Computed values

polar orthorhombic (Pca21) HfO₂ with N on 3.12% of the anion sites and compensating vacancies on 1.56% of the O sites, (111) film strained 0% biaxially, Hf₃₂O₆₁N₂ model cell, uniform switching in which each polar layer turns spacer and each spacer turns polar; r²SCAN+rVV10 (remark: not checked against measurements); energy of the polarization-reversed state with respect to the starting state, for a fixed dopant arrangement 32.2 meV per formula unit; Ps along c (ΔP/2) 51.7 μC/cm²; out-of-plane Ps 30.1 μC/cm²
polar orthorhombic (Pca21) HfO2 with Sc on 12.5% of the cation sites and Mo on 6.25% of the cation sites, stress-free, one quasi-random Hf26Sc4Mo2O64 cell, uniform polarization reversal with the polar and spacer layers swapping roles; r²SCAN (remark: not checked against measurements); energy of the polarization-reversed state with respect to the starting state, for a fixed dopant arrangement -0.6 meV per formula unit; Ps along c (ΔP/2) 46.3 μC/cm²
HfO₂:Be (Pca2₁, 3.12% cation-site substitution, 1.56% of O sites vacant for charge balance), (111) thin film, in-plane biaxial strain +2%, one Hf₃₁BeO₆₃ quasirandom supercell, homogeneous ferroelectric switching along the polar/spacer layer-exchange path; PBEsol (remark: not checked against measurements); energy of the polarization-reversed state with respect to the starting state, for a fixed dopant arrangement 0.2 meV per formula unit; Ps along c (ΔP/2) 41.7 μC/cm²
Ge,Ti-codoped polar orthorhombic Hf₀.₅Zr₀.₅O₂ (Pca2₁) with 6.25% Ge and 6.25% Ti on the cation sites, stress-free, one SQS (Hf₁₄Zr₁₄Ge₂Ti₂O₆₄), homogeneous switching, polar layers become spacers and spacers become polar; PBEsol (remark: not checked against measurements); energy of the polarization-reversed state with respect to the starting state, for a fixed dopant arrangement -1.5 meV per formula unit; Ps along c (ΔP/2) 42.8 μC/cm²
Ge,Ti-codoped polar orthorhombic Hf₀.₅Zr₀.₅O₂ (Pca2₁) with 3.12% Ge and 3.12% Ti on the cation sites, stress-free, one SQS (Hf₁₅Zr₁₅GeTiO₆₄), homogeneous switching, polar layers become spacers and spacers become polar; r²SCAN (remark: not checked against measurements); energy of the polarization-reversed state with respect to the starting state, for a fixed dopant arrangement -0.6 meV per formula unit; Ps along c (ΔP/2) 46.0 μC/cm²